Calculated properties

| Compound | Symmetry | Theory | Remark | Mean electron mass [electron masses] |
|---|---|---|---|---|
| Cs2AgAuS2 | Ama2 | r²SCAN | doubtful: the gap is so narrow that the bands may be inverted | 0.06 |